First-principles data

PrGeSi (Imma), (001) surface by r2SCAN (remark: on (001), next to Ge and Pr) => dissociation barrier of adsorbed H2 (r2SCAN) 0.65 eV, dissociative adsorption barrier of gas-phase H2 (r2SCAN) 0.528 eV, dissociative chemisorption energy of H2 with fragments on neighbouring sites at the r²SCAN level -0.01 eV, r2SCAN transition-state energy for H2 dissociation 0.53 eV
HoTiGe (P4/nmm), (001) surface by r2SCAN (remark: on (001), next to Ge and Ho) => dissociation barrier of adsorbed H2 (r2SCAN) 0.45 eV, dissociative adsorption barrier of gas-phase H2 (r2SCAN) 0.36 eV, r2SCAN transition-state energy for H2 dissociation 0.36 eV
LaNi3Ge2 (Imma), (101) surface by r2SCAN (remark: on (101), next to Ni) => dissociation barrier of adsorbed H2 (r2SCAN) 0.07 eV, r2SCAN transition-state energy for H2 dissociation -0.09 eV
tetragonal RuLa5Te4 (I4/m, tetragonal), (001) facet by r2SCAN (remark: on (001), next to La) => dissociation barrier of adsorbed H2 (r2SCAN) 0.21 eV, r2SCAN transition-state energy for H2 dissociation -0.07 eV
orthorhombic ZrSc4N5 (Immm, orthorhombic), (010) facet by r2SCAN (remark: on (010), next to N and Sc) => dissociation barrier of adsorbed H2 (r2SCAN) 0.58 eV, dissociative adsorption barrier of gas-phase H2 (r2SCAN) 0.488 eV, dissociative chemisorption energy of H2 with fragments on neighbouring sites at the r²SCAN level 0.32 eV, r2SCAN transition-state energy for H2 dissociation 0.49 eV
TiCrC2 (R-3m), (11-20) surface by r2SCAN (remark: on (11−20), next to C and Ti) => dissociation barrier of adsorbed H2 (r2SCAN) 0.15 eV
orthorhombic Bi2Ca3O (Cmcm, orthorhombic), (130) facet by r2SCAN (remark: on (130), next to Ca and O) => dissociation barrier of adsorbed H2 (r2SCAN) 0.67 eV, dissociative adsorption barrier of gas-phase H2 (r2SCAN) 0.579 eV, dissociative chemisorption energy of H2 with fragments on neighbouring sites at the r²SCAN level 0.23 eV, r2SCAN transition-state energy for H2 dissociation 0.58 eV
cubic Mg3La (Fm-3m, cubic), (110) facet by r2SCAN (remark: on (110), next to La) => dissociation barrier of adsorbed H2 (r2SCAN) 0.11 eV, r2SCAN transition-state energy for H2 dissociation -0.11 eV